Calculated properties

| Formula | Symmetry | Case | Theory | Remark | Result |
|---|---|---|---|---|---|
| the reaction Ti(CH3)Cl3* → TiCl3* + CH3* on Al-terminated Al3Ti(110) precovered with 17.1 H per nm² | - | 1.4 nm² cell | RPBE//rev-vdW-DF2 | the saddle has no imaginary mode on a rigid slab; the layer rearranges into a higher form than its reference, and a lower one may exist; the search may have missed a lower arrangement of the layer; it binds differently on the clean surface | ΔE_a,app (covered − clean), with gas-phase reference states 0.81 eV |
| Ti_Ga with added H near the a-HfO2/a-InGaZnO4 interface | - | in the amorphous InGaZnO4, 2.9 Å away from interface 1 | r2SCAN meta-GGA | one site in one model; not checked against measurements | H dissociation energy to interstitial H 5.8 Å into a-InGaZnO4, E_F at the VBM of a-InGaZnO4 -0.64 eV; E_b(H) referenced to H interstitial 5.8 Å inside a-InGaZnO4, bound > 0, E_F = midgap of a-InGaZnO4 -0.64 eV; energy to release H to an interstitial site 5.8 Å into amorphous InGaZnO4, Fermi level at the CBM of amorphous InGaZnO4 -0.64 eV |
| amorphous In-Ga-Zn oxide (In:Ga:Zn = 2:1:2) | - | O atom (neighbours Ga at 1.89 Å (which has 5 O), Ga at 1.92 Å (5 O), In at 2.17 Å (5 O)), defect-free, quenched sample 6, 1 eV broadening, energy scale calibrated to ZnO's measured peak | r2SCAN with a full core hole | not checked against measurements; a learned potential made the glass | O K-edge absorption intensity at the top of peak 1 of 4 (as a cross section) 1.05 Mb; O K-edge absorption cross section at the 2nd of 4 peaks 0.72 Mb; O K-edge NEXAFS cross section at the 3rd of 4 maxima 0.74 Mb; σ_abs at the 4th of 4 O K-edge maxima 0.46 Mb |
| 4H-SiC | P63mc | S on C's site next to a vacancy of Si, 4H polytype, charge 0, spin 1, on the hexagonal site of C and the hexagonal site of Si, about Cs symmetry, nucleus: Si with 4 C at 1.82 to 1.92 Å, 3.69 Å from the atom with the most spin, mean of 2 alike | r2SCAN on HSE06 geometries | - | Voronoi spin population of the atom 0.006 electrons |
| H-Ge(111) surface with each top Ge atom singly terminated | - | etch step (*Ge)SiH(OH)2 + HCl(g) → *GeH + SiHCl(OH)2(g) (HCl breaking the last Si-Ge back bond), simulation cell of 1.25 nm² | transition-state theory on HSE06-D3(BJ)//r2SCAN+rVV10 with a ωB97M-V cluster correction | r2SCAN+rVV10 missed its lab check on barriers | log10 of the elementary-step rate per free surface site in s⁻¹ from the gas at p = 1 Torr and T = 25 °C -16.3; log10 of the elementary-step rate per free surface site in s⁻¹ from the gas at p = 1 Torr and T = 250 °C -8.5; log10 of the elementary-step rate per free surface site in s⁻¹ from the gas at p = 1 Torr and T = 600 °C -4.2; log10 of the rate constant in s⁻¹ for reaction from the adsorbed state at 25 °C -10.9; log10 of the rate constant in s⁻¹ for reaction from the adsorbed state at 250 °C -1.2; log10 of the rate constant in s⁻¹ for reaction from the adsorbed state at 600 °C 4.0 |
| AlH2(Me-amd) adsorbed on Al-terminated θ-CuAl2(001) | - | Me-amd: N,N'-dimethylacetamidinate | optB88-vdW//rev-vdW-DF2 | the same calculation in rev-vdW-DF2 missed its lab check on binding energies | ΔG_ads (harmonic approximation, 300 °C, 10 Pa) -0.18 eV; ΔG_ads (harmonic approximation, 400 °C, 10 Pa) 0.16 eV |
| InAlP2 (P-4m2) with Cd on 12.5% of the In sites (1.4×10²¹ cm⁻³) | - | ordered alloy, periodic array of neutral dopants, at the undoped r2SCAN lattice, no spin-orbit coupling | HSE06 on r2SCAN geometries | not checked against measurements | energy of the conduction valley at 0.21 along Γ→Z above the CBM, undoped host 0.135 eV; variation with doping of E_c − E_CBM for the valley at 0.21 of the way from Γ to Z 0.005 eV; undoped-host energy of the conduction-band valley at R measured from the conduction band minimum 0.323 eV; doping-induced change in the separation of the R conduction valley from the CB minimum 0.022 eV |
| gas-phase silylation reaction HfCl4 + Si2Cl6 → Hf(SiCl3)Cl3 + SiCl4 | - | - | ωB97M-V//ωB97X-D3(BJ) | not checked against measurements; an atom bridges the metal and another atom in the product | 298 K reaction enthalpy 98.2 kJ/mol; ΔG_r at 1 bar and 100 °C 93.9 kJ/mol; ΔG_r at 1 bar and 200 °C 92.6 kJ/mol; ΔG_r at 1 bar and 300 °C 91.1 kJ/mol; ΔG_r at 1 bar and 400 °C 89.7 kJ/mol |
| amorphous SiOCN with 11% H and one added Ni atom | - | Fermi level in the centre of the gap | HSE06 on r2SCAN geometries | not checked against measurements; the glass is a bond-switching model | charge state with the lowest formation energy 0.00 e |
| 4H-SiC (P63mc) with Bi on 0.781% of the C sites (3.8×10²⁰ cm⁻³) | - | periodic array of neutral dopants, site beside 4 Si (hexagonal), at the undoped r2SCAN lattice, site symmetry 3m, no spin-orbit coupling | LAK on r2SCAN geometries | not checked against measurements; another form is close in energy, and other methods may prefer it; its carriers are neither clearly free nor bound | supercell magnetic moment per dopant atom 0.67 μB; on-site magnetic moment of bismuth 0.00 μB; magnetic moment on the neighbours of Bi 0.07 μB |
| reaction of aqueous HF2⁻ with Si(SiH3)3-Br (a cluster model of Si after halogen etching) that breaks the Si-Br bond | - | 3 additional explicit water molecules, 1 M etchant, associative mechanism | DLPNO-CCSD(T)/CBS//B3LYP-D4 plus ωB97M-V/SMD solvation | this method missed its lab check; rough, as its top isn't a saddle | free energy of activation ΔG_act (25 °C, max. rise from reactants or any prior minimum) 24.5 kJ/mol; base-10 logarithm of the per-bond Eyring rate in s⁻¹ at 25 °C and an etchant concentration of 1 mol L⁻¹ 8.5 |
| unmodified nickel (111) | - | ordered monolayer of the thiol C8H18S (R-SH → RS* + ½ H2, R = octyl), surface density 3.85 molecules per nm², 1 in each cell | BEEF-vdW on rev-vdW-DF2 geometries | not checked against measurements; uncertain by about 0.2 μB | change in slab spin moment due to the molecular overlayer (ferromagnetic state) -0.2 μB per molecule |
| intermediate in the formation of Mo(CH2CHCH2)3Cl and CH3CHCH2 from Mo(CH2CHCH2)4 and HCl by vapor-phase protonolysis | - | singlet state, with the old Mo-C and the new H-C as its only reacting bonds | ωB97X-D3(BJ) | - | r(H–C) for the bond made in the reaction 1.15 Å; H–C Mayer BO (bond made in the reaction) 0.74 |
| a-GaZnO (Ga:Zn = 5:1) | - | O atom (bonded to 2 Ga and 1 Zn; 3.43 Å from the defect) at an O vacancy holding one H (charge +1; as H on metal; the missing O was bonded to 3 Ga; nearest metals Ga at 1.8 Å, Ga at 1.8 Å, Ga at 2.0 Å, Zn at 2.9 Å and Ga at 3.0 Å) | LAK on r2SCAN geometries | such values missed their lab check; a learned potential made the glass | ¹⁷O C_Q 4.67 MHz |
| zinc-blende indium phosphide | - | P–N defect pair (PIn–NP), charge 0, C3v symmetry, local vibrational mode: the 7th highest of 7 found about its light atoms, shared by the defect's P and N, in a phonon gap | r2SCAN meta-GGA | further local modes may be missing | KE(defect P)/KE(mode) 0.53; KE(defect N)/KE(mode) 0.12; fraction of the mode's kinetic energy on one P atom 2.28 Å from the defect P (largest among 3 such atoms) 0.06; 2nd largest fractional contribution to the kinetic energy of the mode among the 3 phosphorus atoms 2.28 Å from the defect's phosphorus atom 0.05; weight in the mode's kinetic energy distribution (KED) of a single P at 2.28 Å from the defect P, 3rd highest of 3 such atoms 0.05; angle of the mode eigenvector to a ⟨111⟩ axis at the defect's phosphorus atom 3 degrees |
| amorphous In-Ga-Zn oxide (In:Ga:Zn = 2:3:1) | - | Ga atom (bonded to 4 O; 3.59 Å from the defect) at an O vacancy holding one H (charge -1; as H on metal; the missing O was bonded to 2 In and 2 Ga; nearest metals In at 1.6 Å, In at 2.1 Å, Ga at 2.2 Å, Ga at 2.3 Å and Zn at 3.4 Å) | r2SCAN meta-GGA | such values missed their lab check; a learned potential made the glass; metals trap two of the electrons, and in HSE06 such forms are almost never as stable as charge +1 | C_Q (e²qQ/h) of ⁷¹Ga 13.5 MHz; quadrupolar asymmetry 0.82 |
| rock-salt tantalum carbide | - | Ag-on-Ta substitution (AgTa) | RPBE | not checked against measurements | V_rel 3.9 Å3; slope of the defect formation energy versus biaxial strain in the (001) plane (tensile positive) -123 meV/%; formation energy change per unit tensile strain under [100] uniaxial stress -52 meV/% |
| bare (010) surface of β-Ga2O3 | - | etch step *OH + *OH → *O + H2O(g) (H2O forming from OH and a neighbouring OH; once the site has reacted with 2 HF), simulation cell of 1.37 nm² | HSE06-D3(BJ)//r2SCAN+rVV10 | the initial surface may have a lower form; the surface is metastable, as it has a lower form | calculated E_g of the thin slab before reaction, surface states included 2.96 eV; highest occupied level of the slab relative to the vacuum level before reaction -7.17 eV; lowest unoccupied level of the slab relative to the vacuum level before reaction -4.20 eV |
| Al2O3/Ge(001) | - | Ge atom (bonded to 1 F at 1.77 Å, 1 O at 1.89 Å and 2 Ge at 2.45 to 2.54 Å; bonded to the added F; 0.1 Å into the amorphous Al2O3 from the interface) at a Ge dangling bond (backed by three Ge) with added F (charge 0; 0.4 Å into the amorphous Al2O3 from the interface) in a stack | r2SCAN ΔSCF on HSE06 geometries | atoms' shifts narrowly missed their lab check; one small model of the interface; the defect has rebonded away from its first site; includes this model's interface dipole | Ge 2p core-level shift relative to the mean binding energy inside defect-free Ge 0.60 eV |
| bare In0.5Ga0.5As(110) surface | - | etch step *GaBr2 + Br2(g) → *GaBr2-Br + Br (on 1 As), where Br is shared with In (Br2 splitting its Br-Br bond; once the site has reacted with 2 Br2), surface area of 1.46 nm² per cell | r2SCAN+rVV10 | the alloy is an ordered stand-in; the reference surface relaxed to a lower form | change in zero-point energy on adsorption, before reaction 0.02 eV; ΔZPE of reaction (separated reactants → product) 0.02 eV |
| a single In adatom on Si(100)-(2×1), with one OH and one H on each dimer, and every OH on the same side of the row | - | - | DFT (PBEsol) | the same calculation in r2SCAN+rVV10 missed its lab check on metal adatoms | adsorption energy referenced to the isolated gas-phase atom (negative if bound) -1.722 eV; adsorption energy from the free atom, in one structure with a surface group's bond to H opened -0.963 eV |
| Ta(CH3O)5 adsorbed on N-terminated ε-TaN(10-11) | - | - | rev-vdW-DF2 | some starts fell apart, so it may be short-lived | change in zero-point vibrational energy (ZPVE) upon adsorption 0.06 eV; net QTAIM charge on the adsorbate -0.69 e; work function change upon adsorption at one adsorbate per 1.96 nm² -0.48 eV; highest-frequency harmonic mode of the adsorbate 3053 1/cm |
| a-InZnO (In:Zn = 2:1) | - | In atom (neighbours O at 2.05, 2.18, 2.19, 2.24 and 2.56 Å; H at 1.79 Å; nearest metal Zn at 3.02 Å; 1.79 Å from the defect) at an O vacancy holding two H (charge 0; as two H on metals; the missing O was bonded to 4 In; nearest metals In at 1.9 Å, In at 2.1 Å, In at 2.4 Å, In at 2.6 Å and In at 3.4 Å) | HSE06 on r2SCAN geometries | such values missed their lab check, which had only other elements; a learned potential made the glass | ¹¹⁵In quadrupole coupling C_Q (eQV_zz/h) -369 MHz; quadrupolar asymmetry 0.56 |
| GaN with 8.33% cation-site In doping in the layered-hexagonal (h-BN-type) phase, layers held planar | - | epitaxially strained to the (0001) plane of the wurtzite phase at -2% biaxial strain, single Ga44In4N48 SQS | r2SCAN meta-GGA | not checked against measurements | energy referenced to the wurtzite film 642.6 meV per formula unit |